Simulation summary

We ran hybrid DFT (HSE06) on Si3P2 (C2/m) and found that its calculated band gap is 0.57 eV.
When YRh2Zn3 (P6/mmm) is calculated with DFT (r2SCAN), the crystal density is 8.23 g/cc, the energy above the convex hull of competing phases is -2 meV atom⁻¹, the atomization energy per atom is 3.83 eV atom⁻¹ and the DOS at E_F is 0.49 per eV per atom.
When Tl2HgGeTe4 (I-42m) is calculated with r2SCAN with spin-orbit coupling, the signed inversion gap at the r2SCAN level (positive if normal, negative if inverted) is 0.81 eV.
When Y2CoCH2 (Immm) is calculated with DFT (r2SCAN), the magnetic moment per atom is 0.00 μB per atom.